Calculated properties

Compound; Space group; System; Theory; Remark; Isotropic ⁸⁷Sr hyperfine coupling constant [MHz]; ⁸⁷Sr anisotropic hyperfine coupling b (A∥ = a + 2b) [MHz]
tetragonal SrTiO₃; I4/mcm; Ti-site vacancy, charge -1, spin 1/2, about C1 symmetry, nucleus: Sr with 12 O at 2.49 to 2.90 Å, 2.49 Å from the atom with the most spin; HSE06 hybrid DFT; "this charge is never the stable one; the state is in doubt; some of the distortion may be the host's own; the isotropic part lacks core polarization"; 0.45; -0.33